Ge3Si5 [R3m], gallium atom occupying a silicon lattice site (site 4 of 5), 1/20 substitution by LDA => computed width of the largest electronic gap close to EF 0.368 eV, computed gap between the highest occupied and lowest unoccupied levels 0.000 eV
Au-Cu compound Au4Cu [C2/m], (001) surface plane, 5.8 Å thick by PBEsol (remark: doubtful: it includes the strain energy of another functional's geometry) => γ_surf 1.12 J/m^2; vs lab value: Cu0.2Au0.8 (alloy): mean surface energy 1.14 J/m² (1123 K)
sodium aluminum oxide (Na7Al3O8) [P-1], neutral aluminum vacancy (site 3 of 3), 36-atom simulation cell, with respect to the elemental phases by PBEsol => E_form 11.82 eV
sodium copper arsenide (NaCuAs) [P6_3/mmc] by r²SCAN => density of states within about 0.2 eV of the Fermi energy 0.634 states/eV per atom
lithium oxychloride [Pm-3m], nitrogen atom occupying an oxygen lattice site, 1/8 substitution by r²SCAN => total spin moment ms of the cell 1 Bohr magnetons, largest single-site spin moment (m_max) 0.560 Bohr magnetons
Au-Al-Sn compound AuAlSn2 [P-3m1], (11-20) surface plane, 9.0 Å thick by PBE => computed VBM–CBM gap 0.00 eV
Ge2STe [Cm] by PBE => lattice constant a 7.469 Å, lattice parameter b 4.030 Å, length of lattice vector c 6.892 Å
cobalt nickel boride (CoNiB) [Fmmm], (110) surface plane, 3.6 Å thick by PBEsol => ⟨dNN⟩ 1.937 Å, z_max − z_min of the slab's atomic positions 2.505 Å, shortest interatomic distance d_min 1.850 Å